Simulation summary

HSE06 (partly with r²SCAN force constants) + T-matrix and Boltzmann transport predicts that Te incorporated on the As sublattice (Te_{As}) in GaAs (gallium monoarsenide) (q = +1, n_def = 1 × 10²⁰ cm⁻³, no scattering by free carriers) (remark: the same calculation in r2SCAN missed its lab check on dopants that give free carriers) has an average phonon-defect scattering rate at 0.5 THz due to the mass difference only of 0.0061 ns⁻¹, an average phonon-defect scattering rate at 1 THz due to the mass difference only of 0.13 ns⁻¹, an average phonon-defect scattering rate at 1.5 THz due to the mass difference only of 1.1 ns⁻¹, an average phonon-defect scattering rate at 2 THz due to the mass difference only of 9.8 ns⁻¹, an average phonon-defect scattering rate at 3 THz due to the mass difference only of 6.5 ns⁻¹ and an average phonon-defect scattering rate at 4 THz due to the mass difference only of 3.1 ns⁻¹.

transition-state theory on HSE06-D3(BJ)//r²SCAN+rVV10 predicts that dicarbonyl(methylcyclopentadienyl)(nitrosyl)molybdenum adsorbed on methylated a-SiO2 slab modeling SiOCH, bearing 2.8 Si-CH3 groups and 1.4 OH groups per nm² (10 Pa gas pressure, 1.45 nm² cell) (remark: not checked against measurements; one patch of a glass that a learned potential made; the slab may have a lower form) has a log10 of the equilibrium fractional coverage of the molecular (non-dissociated) precursor state at 250 °C, ignoring its reactions of -6.6.

ωB97M-V//ωB97X-D3(BJ) predicts that the gas-phase proton-transfer reaction Al(CH3)2Cl + HCOOH → Al(HCOO)(CH3)Cl + CH4 has a ΔH_r(T = 298 K) of -202.4 kJ/mol, a Gibbs free energy of reaction at 100 °C and 1 bar of -185.1 kJ/mol, a Gibbs free energy of reaction at 200 °C and 1 bar of -180.8 kJ/mol, a Gibbs free energy of reaction at 300 °C and 1 bar of -176.6 kJ/mol and a Gibbs free energy of reaction at 400 °C and 1 bar of -172.4 kJ/mol.

harmonic transition-state theory on r²SCAN+rVV10//rev-vdW-DF2 predicts that the H2* → 2 H* step over Ru(10-15) with ethylcyclopentadienyl (EtCp) preadsorbed at 2.4 ligands/nm² (slab area 1.69 × 10⁻¹⁴ cm² per cell) (remark: the same calculation in rev-vdW-DF2 missed its lab check on clean surfaces' barriers) has a log₁₀(k_−1/s⁻¹), reverse step, per site with θ = 1 for each reacting adsorbate, T = 300 °C of 5.8 and a log10 of the unblocked reaction probability per gas-surface encounter at 300 °C (no blocking by the layer) of 0.0.